[MACE-MPA-0 (machine-learned potential)] LaYTaNbO8 (space group #5): energy of mixing from La2TaNbO8 and Y2TaNbO8 in the C2 structure = 10.47 meV/atom